{"compound": "LaGaSe2", "space_group": "Pmn21", "system": "neutral lanthanum-site vacancy, 32-site supercell, all Δμ = 0 relative to the elemental phases", "method": "DFT-HSE06", "remark": "doubtful: it includes the strain energy of another functional's geometry", "formation enthalpy [eV]": 6.4}
{"compound": "Sn3Ge8C3", "space_group": "Cm", "system": "neutral carbon-site vacancy (site 1 of 3), 42-site supercell, all Δμ = 0 relative to the elemental phases", "method": "DFT (LDA)", "remark": "doubtful: it includes the strain energy of another functional's geometry", "formation enthalpy [eV]": -1.1}